| Crystal | Case | Theory | Remark | Nuclear quadrupole coupling constant C_Q of ⁶⁷Zn [MHz] |
|---|---|---|---|---|
| amorphous mixed oxide of indium, gallium and zinc in the atomic proportions 10:1:1 | Zn atom (bonded to 5 O at 2.01 to 2.44 Å), no defects, quench #6 | r²SCAN with semicore states | such values missed their lab check; a learned potential made the glass | -16.2 |